First-principles data

According to DFT (PBEsol), ordered Hf0.8Zr0.2Co [P4/mmm] (remark: doubtful) has a net magnetization of 0.34 μB per atom.

At the hybrid DFT (HSE06) level, Fe4Pd5 [I4/mmm] shows a net magnetization of 1.67 μB per atom.